Calculated properties

Within DFT-HSE06, the Rh-Zn-Al compound Rh2ZnAl (P4/mmm) (remark: without LO-TO splitting) is found to have a highest Γ-point phonon frequency of 350 cm⁻¹.